crystal; case; functional; remark; result
1 ML H(fcc)/Ru(0001); "surface Ru atom (bonded to 2 H and 9 Ru, and to O of the adsorbate; level with the adsorbate-free surface's top heavy atom; one of 2 alike) beside reacted Co(CO)3(NO) (turned into C3HCoNO4 (with H from the slab, on H and Ru)), at a coverage of 0.99/nm²"; PBEsol ΔSCF on r2SCAN+rVV10 geometries; "its lab check passed, but had no case like this; other products may be lower"; "core-level Ru 3d5/2 binding energy (from the Fermi level, calibrated to one measured line) 279.94 eV; core-level Ru 3d5/2 binding-energy shift (relative to the substrate's own line) -0.05 eV"
bare (110) face of RuAl; "surface Ru atom (bonded to 6 Al and 4 Ru, and to 2 Cl of the adsorbate; 0.2 Å above the adsorbate-free surface's top heavy atom) beside reacted NbCl5 (split into Cl3Nb (on Al and Ru) and 2 × Cl (on Al and Ru)), at a coverage of 1.00/nm²"; r2SCAN ΔSCF on r2SCAN+rVV10 geometries; "its lab check passed, but had no case like this; its calibration, in a metal, may not carry over; other products may be lower"; core-level Ru 3d5/2 binding energy (from the Fermi level, calibrated to one measured line) 278.84 eV